Calculated properties

formula, system, method, remark, net Pt gain per ALD cycle at a substrate temperature of 100 °C [atoms/nm²], net Pt gain per ALD cycle at a substrate temperature of 200 °C [atoms/nm²]
Pt growth on Pt(111) by thermal ALD with alternating pulses of Pt(acac)2 and (CH₃)₂NNH₂, "doses: 10 Pa for 2 s then 100 Pa for 10 s, with 5 s purges, acac: acetylacetonate", a mean-field microkinetic model on r2SCAN+rVV10//rev-vdW-DF2 (worse than guessing on published processes), "this model missed its lab check; the model has no sink for the precursor's carbon, so any that stays limits growth; no growth of Pt, with solid C favoured; that may be false, as this functional puts deposition too far uphill", 0.00, 0.00